cubic Cs2ReI6 in Fm-3m, #225 was studied in r²SCAN+rVV10, where its electron band mass equals 1.30 m0. (H3O)Al(H5O2)F5·2H2O in Pc was studied in r²SCAN+rVV10, where its electron band mass equals 0.54 m0. Within r2SCAN meta-GGA, monoclinic SrSc2Si3O10 in P21/m, #11 is found to have an electron band mass of 26.00 m0. Within r²SCAN+rVV10, tetragonal BaIn2Te4 in I422, #97 is found to have an electron band mass of 0.26 m0. Within r²SCAN+rVV10, monoclinic Cs2Li2CdCl6 in C2/m, #12 is found to have an electron band mass of 0.52 m0. Within r²SCAN+rVV10, monoclinic Be2(AsO4)(OH)·2H2O in P21/c, #14 is found to have an electron band mass of 0.58 m0. Within r²SCAN+rVV10, triclinic MgIn2Se4 in P-1, #2 is found to have an electron band mass of 0.16 m0. monoclinic C10H10N2O7S2Zn2 in C2/c, #15 was studied in r²SCAN+rVV10, where its electron band mass equals 7.50 m0. tetragonal SrCaZn2F8 in I-4, #82 was studied in r2SCAN meta-GGA, where its electron band mass equals 0.58 m0. Within r²SCAN+rVV10, monoclinic Na3Sc2TiTe6 in C2/m, #12 is found to have an electron band mass of 1.90 m0. langbeinite (K2Mg2(SO4)3) was studied in r2SCAN meta-GGA, where its electron band mass equals 0.53 m0. monoclinic CsLi2ICl2 in P21/m, #11 was studied in r²SCAN+rVV10, where its electron band mass equals 0.42 m0. Pd2SnO6 in C2/m was studied in r²SCAN+rVV10, where its electron band mass equals 1.30 m0. tetragonal FeVSbO6 in P42nm, #102 was studied in r²SCAN+U, where its electron band mass equals 8.50 m0. C18H34MgN4O14 in P-1 was studied in r²SCAN+rVV10, where its electron band mass equals 8.00 m0. monoclinic U2S3I2 in C2/m, #12 was studied in r²SCAN+rVV10, where its electron band mass equals 4.40 m0.